First-principles data

crystal, symmetry, system, functional, remark, theoretical energy gap [eV]
monoclinic BaBiO3, "C2/m, monoclinic", (001) in-plane biaxial strain of -1%, HSE06, -, 0.72
Mo4SnPN2, "P-6m2, hexagonal", -, vdW-DF3-opt1, -, 0.00
KInCl3, "R3, rhombohedral", -, evGW0@r²SCAN, -, 4.54
Sc2Te2S, "R-3m, rhombohedral", -, vdW-DF-cx, -, 0.00
Hf2PdAu, Fm-3m, -, PBEsol+SOC, -, 0.00
Zr2HgN, Cmcm, on the lattice of Zr2ZnN, HISS, -, 0.00
MnCuAl2, "P4/mmm, tetragonal", -, HSE06, -, 0.00
Fr2Na3ICl4, "Cm, monoclinic", -, HSE06, doubtful: this method may have relaxed the cell to another structure than the given one, 5.01